GAM gives Ca₂CrN₃ (space group No. 2) a calculated band gap of 0.83 eV.

PBEsol predicts that Li₃PrBi₂ (space group No. 164) has a calculated band gap of 0.00 eV.

Hartree-Fock gives In₄Ga₃AlAs₈ (space group No. 115) (-1.5% uniaxial strain along [110]) a calculated band gap of 6.59 eV.

r2SCAN predicts that SrCo₂GeP (space group No. 8) has a calculated band gap of 0.00 eV.